Formula	Symmetry	Functional	Result
monoclinic barium bismuth oxide	#12	DFT-r2SCAN	energy separation ΔE to the next valence band 1.44 eV
Cs4Rb2Zn2O5	Cm	DFT-HSE06	theoretical bandgap 3.05 eV